When the Ti(Hf)–F(O) pair in monoclinic HfO2 (P21/c, monoclinic) (defect charge +1, O site with CN = 3, host d(O–Hf) = 2.04–2.14 Å) is calculated with r2SCAN meta-GGA (remark: such values missed their lab check), the O 1s XPS binding energy shift from the pristine host (initial-state approximation, one atom 2.0 Å away from the defect center) is 0.37 eV, the O 1s XPS binding energy shift from the pristine host (initial-state approximation, one atom 2.1 Å away from the defect center) is 0.68 eV, the O 1s XPS binding energy shift from the pristine host (initial-state approximation, one atom 2.2 Å away from the defect center) is 0.29 eV, the O 1s XPS binding energy shift from the pristine host (initial-state approximation, one atom 2.4 Å away from the defect center) is 0.07 eV, the O 1s XPS binding energy shift from the pristine host (initial-state approximation, one atom 2.9 Å away from the defect center) is 0.53 eV and the O 1s XPS binding energy shift from the pristine host (initial-state approximation, one atom 3.0 Å away from the defect center) is 0.33 eV. When the N(O)–C(O) pair in monoclinic ZrO2 (P21/c, monoclinic) (defect charge +3, O site with CN = 3, host d(O–Zr) = 2.05–2.16 Å) is calculated with r2SCAN meta-GGA (remark: such values missed their lab check), the O 1s XPS binding energy shift from the pristine host (initial-state approximation, one atom 2.5 Å away from the defect center) is 0.95 eV, the O 1s XPS binding energy shift from the pristine host (initial-state approximation, one atom 2.6 Å away from the defect center) is 0.58 eV, the initial-state O 1s BE shift vs. the perfect crystal (avg. of 2 atoms, 2.7 Å from defect center) is 0.51 eV, the O 1s XPS binding energy shift from the pristine host (initial-state approximation, one atom 2.8 Å away from the defect center) is 1.00 eV, the initial-state O 1s BE shift vs. pristine bulk (one atom at 3.2 Å from the defect center, lower-valued of 2 distinct environments there) is 0.35 eV and the O 1s BE shift vs. defect-free bulk in the initial-state approximation (single atom 3.2 Å from the defect centre, higher-valued of 2 environments at this distance) is 0.68 eV.